Computed values

Calculations on Pd3Au3Ag3InSn5 (R3) with HISS (remark: doubtful: the cell and its end members may not have kept one structure) yield a formation energy referenced to the P3m1 phases of PdAuAgSn2 and PdAuAgIn2 of -11.45 meV/atom.